First-principles data

When gaseous Si(CF3)Cl3⁻ (doublet, anion of: trichloro(trifluoromethyl)silane) is calculated with ωB97X-D3(BJ), the minimum Hirshfeld atomic spin population ρ_s(Cl) is 0.05 and the highest Hirshfeld spin population among the chlorine atoms is 0.19.
We ran ωB97X-D3(BJ) on gaseous VOCl3⁺ (doublet, cation of: trichlorooxovanadium) and found that its minimum Hirshfeld atomic spin population ρ_s(Cl) is 0.02 and its highest Hirshfeld spin population among the chlorine atoms is 0.52.
When gaseous ZrHCl3⁺ (doublet, rearranged, cation of: trichlorohydridozirconium) is calculated with ωB97X-D3(BJ), the minimum Hirshfeld atomic spin population ρ_s(Cl) is 0.01 and the highest Hirshfeld spin population among the chlorine atoms is 0.03.
We ran ωB97X-D3(BJ) on gaseous RuOCl4⁺ (doublet, rearranged, cation of: tetrachlorooxoruthenium) and found that its minimum Hirshfeld atomic spin population ρ_s(Cl) is 0.00 and its highest Hirshfeld spin population among the chlorine atoms is 0.13.
When gaseous Nb(vinyl)Cl4⁻ (doublet, anion of: tetrachloro(vinyl)niobium) is calculated with ωB97X-D3(BJ), the minimum Hirshfeld atomic spin population ρ_s(Cl) is 0.00 and the highest Hirshfeld spin population among the chlorine atoms is 0.06.
We ran ωB97X-D3(BJ) on gaseous SnHCl3⁻ (doublet, anion of: trichlorohydridotin) and found that its minimum Hirshfeld atomic spin population ρ_s(Cl) is 0.15 and its highest Hirshfeld spin population among the chlorine atoms is 0.17.
We ran ωB97X-D3(BJ) on gaseous AsOCl3⁻ (doublet, anion of: trichlorooxoarsenic) and found that its minimum Hirshfeld atomic spin population ρ_s(Cl) is 0.12 and its highest Hirshfeld spin population among the chlorine atoms is 0.26.
When gaseous Ge(CH2tBu)Cl3⁻ (doublet, anion of: trichloro(neopentyl)germane) is calculated with ωB97X-D3(BJ), the minimum Hirshfeld atomic spin population ρ_s(Cl) is 0.05 and the highest Hirshfeld spin population among the chlorine atoms is 0.19.
When gaseous TaCl3Br2⁻ (doublet, anion of: dibromotrichlorotantalum) is calculated with ωB97X-D3(BJ), the minimum Hirshfeld atomic spin population ρ_s(Cl) is 0.01, the highest Hirshfeld spin population among the chlorine atoms is 0.07 and the integrated spin density on each Br atom (Hirshfeld partitioning) is 0.06.
When gaseous Ta(allyl)Cl4⁻ (doublet, anion of: (allyl)tetrachlorotantalum) is calculated with ωB97X-D3(BJ), the minimum Hirshfeld atomic spin population ρ_s(Cl) is 0.02 and the highest Hirshfeld spin population among the chlorine atoms is 0.06.
We ran ωB97X-D3(BJ) on gaseous Al2Cl6⁺ (doublet, cation of: aluminium trichloride dimer) and found that its minimum Hirshfeld atomic spin population ρ_s(Cl) is 0.00 and its highest Hirshfeld spin population among the chlorine atoms is 0.49.
When gaseous WFCl5⁻ (doublet, anion of: pentachlorofluorotungsten) is calculated with ωB97X-D3(BJ), the minimum Hirshfeld atomic spin population ρ_s(Cl) is -0.01 and the highest Hirshfeld spin population among the chlorine atoms is 0.06.